{"formula": "HfBi2FeO6", "sg": "P21/c", "case": "lead at the bismuth position, 1 in every 8 substituted", "xc": "r2SCAN+rVV10", "remark": "doubtful: it includes the strain energy of another functional's geometry", "ΔE_sub [eV]": -0.80}
{"formula": "Rh3GeBi2", "sg": "Cm", "case": "lead at the bismuth position, 1 in every 12 substituted", "xc": "PET-OMAD-S (machine-learned potential)", "ΔE_sub [eV]": 0.21}
{"formula": "Zn2SbNi3O8", "sg": "R-3m", "case": "indium at the zinc position, 1 in every 4 substituted", "xc": "r2SCAN+rVV10", "remark": "not the ground state; doubtful: it includes the strain energy of another functional's geometry", "ΔE_sub [eV]": -0.24}
{"formula": "La4AsTe3", "sg": "Cmmm", "case": "Cl substituting for Te (site 2 of 2), 1 in 12", "xc": "PET-OMat-S (machine-learned potential)", "ΔE_sub [eV]": -0.10}